{"formula": "KSbSe2", "sg": "P2/c", "case": "(001) surface, 6.3 Å film", "xc": "DFT-PBE", "electron affinity [eV]": 3.8}
{"formula": "In4P2AsSb", "sg": "Amm2", "case": "neutral In-on-Sb antisite, 32-atom cell", "xc": "DFT (LDA)", "remark": "doubtful", "total spin moment per cell [μB]": 0.273, "highest spin moment of any atom [μB]": 0.056}
{"formula": "Pb5S2Se2Te", "sg": "I4mm, tetragonal", "case": "(100) facet, t_film = 8.6 Å", "xc": "DFT-PBEsol", "VBM depth below vacuum [eV]": 4.5}
{"formula": "hexagonal GaInO3", "case": "(10-10) facet, t_film = 11.5 Å", "xc": "DFT-HSE06", "calculated energy gap [eV]": 2.5, "expt.": "bulk GaInO3 (β-Ga2O3 type, C2/m): band gap 3.3 eV (approximate)"}
{"formula": "Pt2SnS6", "sg": "P-3m1, trigonal", "xc": "HSE06@PBE", "calculated largest gap near EF [eV]": 0.772, "calculated gap between the highest occupied and lowest unoccupied levels [eV]": 0.772}
{"formula": "Ca2SbBr", "sg": "P-6m2", "xc": "PET-OMat-S (machine-learned potential)", "formation energy per atom [eV/atom]": -1.3}
{"formula": "InGaScAlO6", "sg": "Cm", "xc": "DFT-PBEsol", "Hill-averaged shear modulus GH [GPa]": 64.49, "polycrystalline Young's modulus (Hill) [GPa]": 169.4, "highest zone-center phonon frequency of the computed cell [cm⁻¹]": 738.9, "ν_VRH": 0.313, "longitudinal wave speed cL in a polycrystal [km/s]": 6.918, "S-wave velocity of the polycrystalline material [km/s]": 3.607}
{"formula": "magnesium germanium phosphide (MgGeP2)", "sg": "I-42d, tetragonal", "case": "Al substituting for Ge (Al_{Ge}), site fraction 1/8", "xc": "DFT-PBEsol", "substitution energy E_sub [eV]": 0.1}
{"formula": "BaSrPb6", "sg": "Fm-3m", "xc": "LAK", "remark": "doubtful: it includes the strain energy of another functional's geometry", "enthalpy of mixing ΔH_mix from the Pm-3m end members SrPb3 and BaPb3 [meV atom⁻¹]": 6.391}
{"formula": "silica (SiO2)", "sg": "I-4, tetragonal", "case": "(110) facet, t_film = 18.8 Å", "xc": "PBE0@PBE", "electron affinity [eV]": 3.6, "expt.": "SiO2 (amorphous): electron affinity 0.9 eV (300 K, approximate)"}
{"formula": "Re3Te2Se2Br", "sg": "P-1", "xc": "PET-OMat-S+D3(BJ) (machine-learned potential)", "lowest optical phonon frequency at Γ (imaginary shown as negative) [cm⁻¹]": 41.89}
{"formula": "Pd2NiPt2", "sg": "Cm, monoclinic", "xc": "PET-OMat-S (machine-learned potential)", "V/N [Å3/atom]": 15}